- O-deficient, Ca-doped monoclinic HfO2 (P21/c), 3.12% of cation sites holding Ca and 1.56% of O sites empty for charge neutrality, in-plane lattice fixed to the polar phase's (111) plane at +1% biaxial strain, most stable orientation of this phase, one Hf31CaO63 special quasirandom structure: DFT (PBEsol) (remark: not checked against measurements) total energy relative to the ferroelectric orthorhombic (Pca2_1) film 22.3 meV per formula unit
- Ce-alloyed polar Pca2₁ ZrO2 with Ce on 6.25% of cation sites, in-plane lattice fixed to the polar phase's (001) plane at +1% biaxial strain, most stable orientation of this phase, one Zr30Ce2O64 special quasirandom structure: DFT-LDA (remark: not checked against measurements) total energy relative to the ferroelectric orthorhombic (Pca2_1) film -3.6 meV per formula unit
- gadolinium-doped Hf0.5Zr0.5O2, antipolar orthorhombic phase (Pbca), 6.25% of cation sites doped, 1.56% of oxygen sites vacant as compensation, in-plane lattice fixed to the polar phase's (001) plane at -1% biaxial strain, most stable orientation of this phase, one Hf15Zr15Gd2O63 special quasirandom structure: r2SCAN meta-GGA (remark: not checked against measurements) total energy relative to the ferroelectric orthorhombic (Pca2_1) film -14.1 meV per formula unit
- orthorhombic antipolar Hf0.5Zr0.5O2 (space group No. 61, Pbca) containing titanium on 6.25% of its cation sites, in-plane lattice fixed to the polar phase's (111) plane at +2% biaxial strain, most stable orientation of this phase, one Hf15Zr15Ti2O64 special quasirandom structure: r2SCAN+rVV10 (remark: not checked against measurements) total energy relative to the ferroelectric orthorhombic (Pca2_1) film 5.0 meV per formula unit